First-principles data

Compound; Space group; Case; Theory; Remark; Result
Ba2MgInZn2Ga4; C222; -1% biaxial strain in the (001) plane; r2SCAN+rVV10+SOC; -; "strain energy 1.574 meV per atom; mean in-plane stress (negative in compression) -1.105 GPa"
Ga2SbSe; R-3m; -; DFT (PBEsol); -; enthalpy of formation -0.16 eV atom⁻¹
orthorhombic In2AlPd9; No. 71; +2.4% (001) biaxial strain; TM; -; density of electronic states g(E) within roughly 0.4 eV on either side of the Fermi level 0.572 states/eV per atom
CoNiCu4; P4/mmm; -; MACE-MPA-0 (machine-learned potential); -; average volume per atom 11.6 Å3/atom
monoclinic Si7C; No. 6; -; optB88-vdW; -; average volume per atom 17.6 Å3/atom
tetragonal NbLi3O4; No. 139; -1.5% (110) biaxial strain; DFT (r2SCAN); -; "lowest optical phonon frequency at Γ (imaginary shown as negative) -100.9 cm⁻¹; average electronic part of the relative permittivity 4.544; n_avg (long-wavelength limit, mean over directions) 2.132"
monoclinic ordered CdS0.2Se0.2Te0.6; No. 8; -; HISS; -; calculated energy band gap 1.55 eV
rhombohedral ordered PbS0.5Se0.5; No. 166; -; PET-OMat-S (machine-learned potential); -; average volume per atom 28.5 Å3/atom
cubic AlCa3O; No. 221; -; DFT (r2SCAN); -; average volume per atom 22.4 Å3/atom
cubic GaCu4Zr; No. 216; -; DFT (PBEsol); -; B0 149 GPa
rhombohedral CdO; No. 160; uniaxial strain ∥ [0001]: +2%, transverse dimensions constant; PET-OMat-S+D3(BJ) (machine-learned potential); -; lowest optical phonon frequency at Γ (imaginary shown as negative) 51.80 cm⁻¹
tetragonal InRhIrTi; No. 119; +1% biaxial strain in (001), no Poisson relaxation; DFT (r2SCAN); -; "density of electronic states g(E) within roughly 0.2 eV on either side of the Fermi level 0.292 states/eV per atom; Fermi velocity averaged over the Fermi surface 6.299 10⁵ m/s; strain energy 4.320 meV per atom; mean in-plane stress (negative in compression) 4.370 GPa"
monoclinic Al2AgCuBr8; No. 5; -; mBEEF; -; average volume per atom 33.3 Å3/atom
Pt2S3Te; P3m1; -1.5% biaxial strain in the (0001) plane; rVV10; without LO-TO splitting; highest optical phonon frequency at Γ 311 cm⁻¹
tetragonal Ru2LaSi2N; No. 139; [110] axis strained uniaxially by +1.5%; hybrid DFT (HSE06); -; average volume per atom 15.9 Å3/atom
cubic Cu6SiO8; No. 216; -; SCAN; doubtful: it includes the strain energy of another functional's geometry; enthalpy of formation -0.76 eV atom⁻¹